Computed values

With hybrid DFT (HSE06), we obtain for a Ge vacancy near the interface of SiO2 on Si0.75Ge0.25(110) strained to Si (4.6 Å into the Si0.75Ge0.25 from interface 2, at a site bonded to 4 Si) (remark: one site in one model; one charge is only metastable; a nearby site is lower; a lower state of another sort isn't counted; includes a wider rearrangement of the stack; the carrier is trapped on other atoms nearby; its rebonding leaves an atom further out short of a bond; this method missed its lab check) an Et − Ev (0/-1), Si₀.₇₅Ge₀.₂₅ of 1.81 eV, a thermodynamic transition level (0/-1), energy below the conduction band edge of Si₀.₇₅Ge₀.₂₅ of -0.92 eV, a (0/-1) charge transition level above the VBM of amorphous SiO₂ of 5.67 eV, a (0/-1) charge transition level below the CBM of amorphous SiO₂ of 1.80 eV, an Et − Ev (-1/-2), Si₀.₇₅Ge₀.₂₅ of -1.13 eV and a thermodynamic transition level (-1/-2), energy below the conduction band edge of Si₀.₇₅Ge₀.₂₅ of 2.03 eV.
With hybrid DFT (HSE06), we obtain for interstitial H near the interface of pseudomorphic Si on Si0.75Ge0.25(001) (d = 2.7 Å from interface 1 into Si₀.₇₅Ge₀.₂₅, q = +1: 2 Si neighbours, q = -1: 1 Si neighbours) (remark: one site in one model; a metastable level; this method missed its lab check) an Et − Ev (+1/0), Si₀.₇₅Ge₀.₂₅ of 0.73 eV, a thermodynamic transition level (+1/0), energy below the conduction band edge of Si₀.₇₅Ge₀.₂₅ of 0.28 eV, a (+1/0) charge transition level above the Si VBM of 0.89 eV, an E_CBM(Si) − ε(+1/0) of 0.09 eV, an Et − Ev (0/-1), Si₀.₇₅Ge₀.₂₅ of 0.43 eV and a thermodynamic transition level (0/-1), energy below the conduction band edge of Si₀.₇₅Ge₀.₂₅ of 0.58 eV.